DFT results

With DFT-HSE06, we obtain for FeOF (space group P4<sub>1</sub>2<sub>1</sub>2) (remark: not the ground state) a calculated band gap E<sub>g</sub> of 2.7 eV. With DFT-PBEsol, we obtain for WTi2IrO8 (space group Cmm2) a heat of formation of -2.3 eV atom⁻¹. With DFT-r2SCAN, we obtain for Pt<sub>2</sub>CuAl (space group P2/m) (+1% uniaxial strain parallel to [001]) a distance from Pt to its farthest first-shell neighbor of 2.847 Å and an average transverse strain of -0.378 %. With DFT-HSE06, we obtain for KLaSe2 (space group R-3m) (on the lattice of KSmSe2) a calculated band gap E<sub>g</sub> of 2.8 eV. With HSE06+D3(BJ), we obtain for C22H10Cl4N2 (space group P-1) (at 4 GPa) an effective mass of electrons of 1.17 m₀. With MACE-MPA-0 (machine-learned potential), we obtain for Al4AgIrSc2 (space group Amm2) (-1.5% biaxial strain in the (010) plane) a mean atomic volume of 17 A^3/atom. Calculations on NbMo<sub>2</sub>Se<sub>4</sub>Te<sub>2</sub> (space group P-6m2) (+1.6% uniaxial strain parallel to [11-20]) with TM yield a N(E) within ~0.2 eV of E<sub>F</sub> of 0.418 states/eV per atom, a spin polarization ratio near the Fermi energy of 0.75 % and a maximum spin magnetic moment on a single atom of 0.197 μ_B. With DFT-PBEsol, we obtain for Mo<sub>4</sub>GaTe<sub>4</sub>Se<sub>4</sub> (space group F-43m) ((001) biaxial strain, ε = +0.75%) (remark: doubtful: the smearing may have much effect on the result) a net magnetic moment μ of 0.1 μB/atom. With rev-vdW-DF2, we obtain for SbOI (space group P4/nmm) a mean atomic volume of 23 A^3/atom. With DFT-r2SCAN, we obtain for K<sub>2</sub>CdGe (space group Cmcm) a G<sub>H</sub> of 9.92 GPa, a modulus of elasticity (Hill average) of 25.06 GPa, a Hill-averaged Poisson ratio of 0.262, a longitudinal wave velocity of the polycrystalline aggregate of 3.076 km s⁻¹ and a v<sub>t</sub> (polycrystal) of 1.746 km s⁻¹. With DFT-HSE06, we obtain for Ta<sub>2</sub>Pb (space group I4/mmm) (remark: without LO-TO splitting) a top zone-centre optical mode of 165 1/cm. With MACE-MPA-0 (machine-learned potential), we obtain for Hf2Nb3MoN6 (space group Amm2) (-2% biaxial strain in the (001) plane) a mean atomic volume of 11 A^3/atom. With MS1, we obtain for AgHg<sub>2</sub>InSe<sub>2</sub>S<sub>2</sub> (space group P1) (remark: doubtful: the gap is so narrow that the bands may be crossed or inverted) a calculated band gap E<sub>g</sub> of 0.0 eV. With r²SCAN+rVV10, we obtain for MnPdSeS3 (space group Cm) (-0.8% uniaxial strain along [010]) a unit cell dimension a of 12.45 Å, a lattice constant b of 3.463 Å, a cell length c of 6.036 Å, a D<sub>calc</sub> of 4.879 g/cc, a mean nearest-neighbour (NN) spacing of 2.366 Å and a min. Pd–1NN distance of 2.385 Å. Calculations on Pb<sub>3</sub>Sn<sub>3</sub>S<sub>4</sub>Se<sub>2</sub> (space group P3m1) with MS0 (remark: doubtful: the gap is so narrow that the bands may be inverted) yield a m<sub>h</sub>* (harmonic average over directions) of 0.173 m₀. With HSE06+D3(BJ), we obtain for C<sub>5</sub>H<sub>5</sub>NS<sub>3</sub> (space group P-1) (remark: doubtful) a m<sub>h</sub>* (harmonic average over directions) of 2.733 m₀. Calculations on Hf<sub>2</sub>Ge (space group I4/mcm) with r²SCAN+SOC yield a mean atomic volume of 19 A^3/atom. Calculations on Sn<sub>3</sub>Si<sub>3</sub>C<sub>4</sub>Ge<sub>2</sub> (space group Cm) with DFT (LDA) yield a N(E) within ~0.4 eV of E<sub>F</sub> of 0.124 states/eV per atom. Calculations on Hf<sub>2</sub>CrN (space group P6<sub>3</sub>/mmc) with DFT-HSE06 (remark: not the ground state; doubtful: it includes the strain energy of another functional's geometry) yield a heat of formation of -0.7 eV atom⁻¹. Calculations on CS14 (space group R-3m) (at 6 GPa) with rVV10 yield a lowest optical-branch frequency at the BZ center (negative for an imaginary mode) of 38.20 1/cm. With PET-MAD-S 1.6 (machine-learned potential), we obtain for SrAg<sub>2</sub>F<sub>8</sub> (space group I422) a lowest optical-branch frequency at the BZ center (negative for an imaginary mode) of 40.18 1/cm. With DFT-PBEsol, we obtain for PdNi<sub>12</sub>Ag<sub>3</sub> (space group P4/mmm) a mean atomic volume of 12 A^3/atom. With DFT-r2SCAN, we obtain for Y<sub>2</sub>CdS<sub>4</sub> thiospinel a mean atomic volume of 25 A^3/atom. With r²SCAN+D3(BJ), we obtain for C<sub>14</sub>H<sub>12</sub>F<sub>4</sub>At<sub>2</sub>N<sub>2</sub> (space group P2<sub>1</sub>/c) a mean atomic volume of 12 A^3/atom.